Simulation summary

Crystal  Space group  Theory  Result
Ba₆AsS₄  Cmcm  r2SCAN+rVV10  electrons per atom (filled shells, S 3p) 5.5; band centre from the Fermi level (filled shells, S 3p) -3.56 eV
Sn₂Sc₄CN  P3̄m1  r²SCAN  electrons per atom (filled shells, C 2p) 3.5; band centre from the Fermi level (filled shells, C 2p) -2.22 eV; electrons per atom (filled shells, N 2p) 4.2; band centre from the Fermi level (filled shells, N 2p) -4.22 eV
Ga₃CuPt₄Ba₂  P4̄m2  r²SCAN  electrons per atom (filled shells, Ba 5p) 5.9; band centre from the Fermi level (filled shells, Ba 5p) -13.22 eV; electrons per atom (filled shells, Pt 5d) 9.1; band centre from the Fermi level (filled shells, Pt 5d) -3.26 eV; electrons per atom (filled shells, Cu 3d) 9.8; band centre from the Fermi level (filled shells, Cu 3d) -2.38 eV
Ga₃YCe  Cmcm  r²SCAN  electrons per atom (filled shells, Ce 5d) 2.1; band centre from the Fermi level (filled shells, Ce 5d) -1.74 eV; electrons per atom (filled shells, Ce 4f) 1.1; band centre from the Fermi level (filled shells, Ce 4f) -0.33 eV; electrons per atom (filled shells, Y 4d) 1.9; band centre from the Fermi level (filled shells, Y 4d) -1.60 eV
Co₉ThSi₂  I4₁/amd  r²SCAN  electrons per atom (filled shells, Th 6d) 3.2; band centre from the Fermi level (filled shells, Th 6d) -3.01 eV; electrons per atom (filled shells, Th 5f) 0.6; band centre from the Fermi level (filled shells, Th 5f) -1.98 eV; electrons per atom (filled shells, Co 3d) 7.8; band centre from the Fermi level (filled shells, Co 3d) -2.61 eV
Cu₂PuO₁₀P₂  C2/m  r2SCAN+U  electrons per atom (filled shells, Cu 3d) 9.2; band centre from the valence band top (filled shells, Cu 3d) -3.50 eV; electrons per atom (filled shells, Pu 6d) 1.5; band centre from the valence band top (filled shells, Pu 6d) -3.86 eV; electrons per atom (filled shells, Pu 5f) 4.8; band centre from the valence band top (filled shells, Pu 5f) -1.51 eV
AlGaHgTe₂Se₂  C2  r2SCAN+rVV10  electrons per atom (filled shells, Hg 5d) 10; band centre from the valence band top (filled shells, Hg 5d) -6.67 eV; electrons per atom (filled shells, Ga 4s) 1.1; band centre from the valence band top (filled shells, Ga 4s) -7.03 eV; electrons per atom (filled shells, Ga 4p) 1.8; electrons per atom (filled shells, Al 3p) 1.8
Sc4CBi2N  P-3m1  r²SCAN  electrons per atom (filled shells, Sc 3d) 1.8; band centre from the Fermi level (filled shells, Sc 3d) -2.55 eV; electrons per atom (filled shells, C 2p) 3.5; band centre from the Fermi level (filled shells, C 2p) -2.46 eV; electrons per atom (filled shells, Bi 6s) 1.8; band centre from the Fermi level (filled shells, Bi 6s) -11.63 eV
YRh6As4  P-6m2  r²SCAN  electrons per atom (filled shells, Y 4d) 2.1; band centre from the Fermi level (filled shells, Y 4d) -3.46 eV; electrons per atom (filled shells, Rh 4d) 8.3; band centre from the Fermi level (filled shells, Rh 4d) -3.01 eV; electrons per atom (filled shells, As 4s) 1.5; band centre from the Fermi level (filled shells, As 4s) -12.62 eV
BiRuO4  C2/c  r²SCAN  electrons per atom (filled shells, O 2p) 4.9; band centre from the valence band top (filled shells, O 2p) -3.67 eV
C₆H₅N₃O₄  P1̄  r2SCAN+rVV10  electrons per atom (filled shells, N 2p) 2.3; band centre from the valence band top (filled shells, N 2p) -6.97 eV
Sc7Rh3  P63mc  r²SCAN  electrons per atom (filled shells, Sc 3d) 1.8; band centre from the Fermi level (filled shells, Sc 3d) -1.82 eV; electrons per atom (filled shells, Rh 4d) 8.5; band centre from the Fermi level (filled shells, Rh 4d) -3.01 eV